Computed values

MgRuGa (space group I4mm), (110) surface, 13.5 Å film
functional: DFT (LDA)
remark: doubtful: it includes the strain energy of another functional's geometry
surface energy: 1.71 J/m²

TiVMoCo(110) slab (space group F-43m), film thickness 8.4 Å
functional: DFT-HSE06
remark: doubtful: it includes the strain energy of another functional's geometry
surface energy: 2.91 J/m²